Computed values

HSE run on alpha-alumina (R-3c), Mn_Al center, charge +1, spin 3/2, about C3 symmetry, nucleus: Al with 6 O at 1.84 to 2.02 Å, 3.57 Å from the atom with the most spin, mean of 3 alike (remark: the isotropic part lacks core polarization) finished: smallest-magnitude principal value of the ²⁷Al hyperfine tensor = 0.95 MHz, ²⁷Al principal hyperfine constant A_ii (middle in magnitude) = 1.00 MHz, ²⁷Al principal hyperfine constant A_ii (largest in magnitude) = 2.64 MHz
HSE run on wurtzite aluminum nitride (P6_3mc), (Zn_Al–Hf_Al) defect complex, charge -1, spin 1/2, about Cs symmetry, nucleus: Al with 4 N at 1.89 to 1.93 Å, 2.99 Å from the atom with the most spin, mean of 2 alike (remark: the isotropic part lacks core polarization) finished: smallest-magnitude principal value of the ²⁷Al hyperfine tensor = 2.53 MHz, ²⁷Al principal hyperfine constant A_ii (middle in magnitude) = 2.57 MHz, ²⁷Al principal hyperfine constant A_ii (largest in magnitude) = 25.9 MHz